Simulation summary

With r2SCAN, we obtain for Hf-site Ir in monoclinic hafnium(IV) oxide (charge -1, atom: Hf with 7 O at 2.04 to 2.28 Å, 3.6 Å from the defect) a Bader charge of Hf (ground state) of 2.64 e and a change in the Bader charge of Hf (from the perfect crystal) of -0.01 e.